Computed values

formula	symmetry	method	result
SrSnS3	R3m, no. 160	PBE	cell volume per atom 24.7 A^3/atom
NbSiC2	R3m, no. 160	PW91	computed band gap 0.00 eV